1. SmCo3B in Pm-3m, on the lattice of SmRh3B: DFT-PBEsol mean distance to the nearest neighbour 2.263 Å, mean distance from the Co site to its 2 nearest neighbours 2.090 Å
2. MoPd4 in I4/m: MEAM (force field) shear modulus (Hill average) 59.25 GPa, Young's modulus (Hill average) 162.8 GPa, elastic constant C11 280.5 GPa, elastic constant C12 171.1 GPa, elastic constant C13 191.3 GPa, elastic constant C33 262.0 GPa